Simulation summary

We ran r2SCAN meta-GGA on As4Hg2SiSn (I-4, No. 82) (+1% biaxial strain in the (001) plane) and found that its lattice strain Δd/d_0 of the (001) planes is -1.203 %.
When GaN3Sc2 (I4/mmm, No. 139) (-1% biaxial strain in the (001) plane) is calculated with HSE06 hybrid DFT, the lattice strain Δd/d_0 of the (001) planes is 0.789 %.
We ran r2SCAN meta-GGA on Ga3Mg2SiY6 (I4mm, No. 107) (-0.8% biaxial strain in the (001) plane) and found that its lattice strain Δd/d_0 of the (001) planes is 1.027 %.
When As2B3Sb (I-4m2, No. 119) (-1% biaxial strain in the (001) plane) is calculated with r2SCAN meta-GGA, the lattice strain Δd/d_0 of the (001) planes is 0.502 %.
When Al3AsSb2 (I-4m2, No. 119) (-2.4% biaxial strain in the (001) plane) is calculated with r2SCAN meta-GGA, the lattice strain Δd/d_0 of the (001) planes is 2.253 %.
When InGa2P2As (I-4m2) (+3.6% biaxial strain in the (001) plane) is calculated with r2SCAN meta-GGA, the lattice strain Δd/d_0 of the (001) planes is -3.419 %.
We ran r2SCAN meta-GGA on Ga2AlP3 (I-4m2) (+1% biaxial strain in the (001) plane) and found that its lattice strain Δd/d_0 of the (001) planes is -0.901 %.
When CdMgP4Si2 (I-4, No. 82) (-1.2% biaxial strain in the (001) plane) is calculated with HSE06 hybrid DFT, the lattice strain Δd/d_0 of the (001) planes is 1.551 %.
We ran r2SCAN meta-GGA on RhTa5 (P4/mmm, No. 123) (-1% biaxial strain in the (001) plane) and found that its lattice strain Δd/d_0 of the (001) planes is 1.210 %.
We ran DFT (PBEsol) on GdIr2Si2 (I4/mmm, No. 139) (+1% biaxial strain in the (001) plane) and found that its lattice strain Δd/d_0 of the (001) planes is -0.638 %.
We ran r2SCAN meta-GGA on HgTe (P42/mnm, No. 136) (+1% biaxial strain in the (001) plane) and found that its lattice strain Δd/d_0 of the (001) planes is -0.869 %.
When ordered Sn0.125Si0.875 (P-4m2, No. 115) (-0.5% biaxial strain in the (001) plane) is calculated with r2SCAN meta-GGA, the lattice strain Δd/d_0 of the (001) planes is 0.373 %.
When AgGa2LiS4 (I-42m, No. 121) (+2.4% biaxial strain in the (001) plane) is calculated with HSE06 hybrid DFT, the lattice strain Δd/d_0 of the (001) planes is -2.563 %.
We ran r2SCAN meta-GGA on Co2HfGa (P4/mmm) (+1.5% biaxial strain in the (001) plane) and found that its lattice strain Δd/d_0 of the (001) planes is -2.110 %.
When LiYS2 (I41/amd) (-1.6% biaxial strain in the (001) plane) is calculated with r2SCAN meta-GGA, the lattice strain Δd/d_0 of the (001) planes is 1.400 %.
We ran r2SCAN meta-GGA on LiNaO4SiSr (I-4, No. 82) (-2% biaxial strain in the (001) plane) and found that its lattice strain Δd/d_0 of the (001) planes is 2.794 %.
When GaKS4Sn (I-4, No. 82) (-1.5% biaxial strain in the (001) plane) is calculated with r2SCAN meta-GGA, the lattice strain Δd/d_0 of the (001) planes is 1.805 %.
When LiLa2AuO2Se2 (P-4m2) (+2.4% biaxial strain in the (001) plane) is calculated with r2SCAN meta-GGA, the lattice strain Δd/d_0 of the (001) planes is -2.758 %.
We ran r2SCAN meta-GGA on CrNi8V (P4/m, No. 83) (-1.2% biaxial strain in the (001) plane) and found that its lattice strain Δd/d_0 of the (001) planes is 1.511 %.
We ran r2SCAN meta-GGA on AgBS2 (I-42d, No. 122) (-2% biaxial strain in the (001) plane) and found that its lattice strain Δd/d_0 of the (001) planes is 2.979 %.
When scheelite-type GeO4Zr (+1.5% biaxial strain in the (001) plane) is calculated with r2SCAN meta-GGA, the lattice strain Δd/d_0 of the (001) planes is -1.264 %.
When BaMgZrSe4 (P4/nbm) (+0.8% biaxial strain in the (001) plane) is calculated with r2SCAN meta-GGA, the lattice strain Δd/d_0 of the (001) planes is -0.259 %.
We ran r2SCAN meta-GGA on Fe6ZnGe (P4/mmm) (-1.6% biaxial strain in the (001) plane) and found that its lattice strain Δd/d_0 of the (001) planes is 2.430 %.
When ordered Sc0.5In0.5N (I41/amd, No. 141) (+0.75% biaxial strain in the (001) plane) is calculated with r2SCAN meta-GGA, the lattice strain Δd/d_0 of the (001) planes is -0.631 %.